uncovered, distorted (100) face of TaN in its cubic phase, surface Ta atom (bonded to 5 N, and to C of the adsorbate; 0.5 Å below the adsorbate-free surface's top heavy atom) beside intact adsorbed acetone, at a coverage of 0.65/nm² by r2SCAN ΔSCF on r2SCAN+rVV10 geometries (remark: its lab check passed, but had no case like this; the thin slab distorts; the surface is metastable, as it has a lower form; the slab is probably too thin, so it may be 0.4 eV off) => Ta 4f7/2 binding energy shift relative to the substrate peak -0.45 eV, initial-state contribution to the Ta 4f7/2 core-level shift relative to the substrate peak -0.56 eV, final-state contribution to the Ta 4f7/2 core-level shift relative to the substrate peak 0.11 eV